Crystal	Space group	Case	Theory	Remark	Smallest-magnitude principal value of the ¹³C hyperfine tensor [MHz]	¹³C hyperfine principal value A2 (intermediate in magnitude) [MHz]	Principal ¹³C hyperfine coupling constant of largest magnitude [MHz]	Core contribution to A_iso(¹³C) [MHz]
C	Fd-3m	Li on C's site, charge +1, spin 1, about C3v symmetry, nucleus: C with 3 C at 1.47 to 1.52 Å and 1 Li at 1.73 Å, with the most spin, mean of 3 alike	HSE06 hybrid DFT	may be spin-contaminated	10.7	11.5	105	-36.5
4H-SiC	P63mc	vanadium (V, which isn't a vacancy) on Si's site next to interstitial C, 4H polytype, charge +2, spin 1/2, on the quasi-cubic site of Si, about Cs symmetry, nucleus: C with 3 Si at 1.86 to 1.91 Å and 1 V at 1.89 Å, 1.89 Å from the atom with the most spin, mean of 2 alike	HSE06 hybrid DFT	-	2.71	-11.0	-12.8	-1.79